{"formula": "Ba4 Bi3 K1 Sr3 Te3", "sg": "R3, no. 146", "case": "(01-12) surface", "xc": "r²SCAN+rVV10", "remark": "perhaps lowered by a distortion", "surface energy γ [J/m2]": 0.57}